Computed values

Compound & Symmetry & Method & Magnetization M [μB/atom] \\
\hline
MnWI5 & C2221, orthorhombic & r2SCAN+U+rVV10 & 1.14 \\
U3Pt7 & I4/mmm, tetragonal & DFT (r2SCAN) & 0.00 \\
CsRuO3 & Pmmn & DFT (r2SCAN) & 0.00 \\
ilmenite-type MgMnO3 & - & r2SCAN+rVV10 & 0.00 \\
LiCd2InSe4 & Pc, monoclinic & r2SCAN+rVV10 & 0.00 \\
Mn(OH)4 & Pc & r2SCAN+rVV10 & 0.00 \\
MnNiAs & P4/nmm & r2SCAN+rVV10 & 0.00 \\
Cs2ZrI6 & Fm-3m & DFT (PBE) & 0.00 \\
AuGa & Pnma, orthorhombic & DFT (r2SCAN) & 0.00 \\
PbSn2O5 & C2/m & DFT (r2SCAN) & 0.00 \\
LiNi5O5F & P4/mmm, tetragonal & r2SCAN+U & 0.00 \\
Li2Mg3Ge2 & Ibam, orthorhombic & DFT (r2SCAN) & 0.00 \\
Sc3Zr2Ga3 & P63/mcm, hexagonal & DFT (r2SCAN) & 0.00 \\
FePt2AuO6 & Cmmm, orthorhombic & r2SCAN+U & 0.00 \\
Rb2HfO3 & Cmc21 & r2SCAN+rVV10 & 0.00 \\
Lu3PtAu2In3 & P-62m & DFT (r2SCAN) & 0.00 \\
BaCoF5 & C2/m, monoclinic & r2SCAN+U & 0.00 \\
IrPS & P213, cubic & DFT (r2SCAN) & 0.00 \\
Li10Fe9O19 & P-1, triclinic & r2SCAN+U & 0.00 \\
Y2UO5 & R-3m, rhombohedral & DFT (r2SCAN) & 0.25 \\
YGeTe3 & R-3, rhombohedral & r2SCAN+rVV10 & 0.00 \\
potassium metathioborate & I-42d, tetragonal & HSEsol & 0.00 \\
Ti3V2Si3 & P63/mcm, hexagonal & DFT (PBE) & 0.00 \\
Li7N2F & R3m, rhombohedral & DFT (r2SCAN) & 0.00 \\